We ran DFT-PBEsol on a foreign Ge atom on the (111) crystal face of Cu (Fm-3m) (12.4 Å terraces separated by type-A steps on unreconstructed (557), with one Ge atom adsorbed in a threefold fcc terrace hollow for every 7.6 Å of step) (remark: converged only to about 0.04 eV) and found that its change in work function (Φ − Φ_clean) is -0.02 eV.